compound & space group & system & functional & result \\
\hline
anatase TiO2 & I41/amd & (101) surface, on: cation & r²SCAN+U & H2O adsorption energy at a metal or metalloid cation site -0.87 eV; NH3 adsorption energy at a metal or metalloid cation site -1.09 eV; adsorption energy difference (H2O minus NH3) at a metal or metalloid cation site 0.22 eV \\
orthorhombic AuVO3(0 1 1) surface & No. 74 & on: cation & DFT (r2SCAN) & H2O adsorption energy at a metal or metalloid cation site -1.01 eV; NH3 adsorption energy at a metal or metalloid cation site -2.18 eV \\
triclinic MgV3O6(2 -1 1) surface & No. 1 & - & r²SCAN+U & H2O adsorption energy at a metal or metalloid cation site -1.28 eV; NH3 adsorption energy at a metal or metalloid cation site -1.18 eV; adsorption energy difference (H2O minus NH3) at a metal or metalloid cation site -0.10 eV \\